Calculated properties

| Formula | Symmetry | System | expt. | Functional | Remark | Magnetization M [μ_B/atom] |
|---|---|---|---|---|---|---|
| Br₄FeLi | Cmmm, no. 65 | - | - | PBE0 | - | 0.00 |
| F₆RhZn | R3̄, no. 148 | biaxially strained by +2.4% in the (0001) plane | - | DFT-PBEsol | - | 0.12 |
| Ag₃Co₄Ti | I4/mmm, no. 139 | - | - | DFT-PBEsol | doubtful | 0.61 |
| MnAl2 | P6/mmm | - | - | PBEsol+SOC | not the ground state | 0.71 |
| GdIr₂Si₂ | I4/mmm, no. 139 | biaxially strained by -1% in the (001) plane | - | MGGAC | - | 0.00 |
| Y2RuFeZn | Imm2 | - | - | TM | - | 0.39 |
| Co₄GdLaLu₂Si₄ | Imm2, no. 44 | - | - | PBEsol+SOC | - | 0.60 |
| Mn₃Pb | Cmcm, no. 63 | - | - | DFT (LDA) | - | 1.10 |
| BiGd₂O₂ | I4/mmm, no. 139 | - | - | DFT-r2SCAN | - | 2.80 |
| CrLi8 | I4/mmm | - | - | DFT-r2SCAN | - | 0.54 |
| CoRh₅ | P4/mmm, no. 123 | - | - | DFT-PBEsol | - | 0.00 |
| CaF₆VZn | P312, no. 149 | - | - | DFT-HSE06 | - | 0.33 |
| Li3RhO4 | Cmmm | +1% biaxial strain in the (010) plane | - | DFT-PBEsol | - | 0.00 |
| MnCo2Al | Fm-3m | -1.2% biaxial strain in the (111) plane | unstrained MnCo2Al (Fm-3m): saturation moment per atom = 1 μB | r²SCAN+rVV10 | - | 1.02 |
| Mn₂ScSi₂ | I4/mmm, no. 139 | using the ErMn₂Si₂ cell parameters | - | MVS | - | 1.10 |
| CoO | P4₂/mmc, no. 131 | - | - | PBEsol+SOC | - | 0.23 |
| AlNiO₆Pr₂ | R3̄, no. 148 | - | - | HSE12s | - | 0.50 |
| FeNi₄Pt | P2/m, no. 10 | - | - | DFT-PBEsol | - | 0.99 |
| L12 CrPt₃ | Pm3̄m, no. 221 | biaxially strained by +0.75% in the (001) plane | unstrained CrPt3 (Cu3Au type, Pm-3m): saturation moment per atom = 0.545 μB (0 K, ordered state) | DFT-HSE06 | - | 0.74 |
| Heusler FeCo2In | Fm-3m | - | - | DFT (LDA) | - | 1.24 |
| Fe8Sb3As | I4mm | - | - | DFT-r2SCAN | - | 1.81 |
| I₄MnRb₂ | I4/mmm, no. 139 | -2.25% (001) biaxial strain, out-of-plane dimension fixed | - | optB86b-vdW+U | - | 0.00 |
| CsNdS2 | P63/mmc | -3% biaxial strain in the (0001) plane | - | DFT-r2SCAN | - | 0.75 |
| Br₆Cs₂MnSr | Fm3̄m, no. 225 | - | - | PBEsol+SOC | - | 0.50 |
| In₂Ti₃ | R3̄m, no. 166 | - | - | DFT-PBEsol | - | 0.25 |
| IrMoO₆Ru | P3m1, no. 156 | biaxially strained by +0.5% in the (0001) plane | - | PBEsol+U | - | 0.22 |
| TaV2N3 | P4/mmm | on the lattice of TaNb2N3 | - | MS1 | - | 0.31 |
| cubic CrN | - | - | - | DFT-HSE06 | - | 1.50 |
| MnAl | Pm-3m | -0.8% biaxial strain in the (110) plane | - | rSCAN | - | 1.69 |
| CaMnBr4Cl2 | C2 | - | - | DFT (LDA) | - | 0.38 |
| FeIrNi | I4mm | - | - | BLYP | - | 0.95 |
| FeLa₂Sn | R3m, no. 160 | - | - | DFT-r2SCAN | not the ground state | 0.46 |